the gas-phase oxidative addition RhCl3 + HF → RhHCl3F by ωB97X-D3(BJ) (remark: a species has a lower, rearranged form) → q_Hirshfeld(Rh) in the product 0.49 e
gas-phase reaction of RhH(PF3)3 with HI giving the oxidative-addition product RhH2I(PF3)3 by ωB97X-D3(BJ) → q_Hirshfeld(Rh) in the product 0.06 e
gas-phase reaction of RhCl3 with SiHCl3 giving the oxidative-addition product RhH(SiCl3)Cl3 by ωB97X-D3(BJ) (remark: a species has a lower, rearranged form; the bond is only partly broken in the product) → q_Hirshfeld(Rh) in the product 0.38 e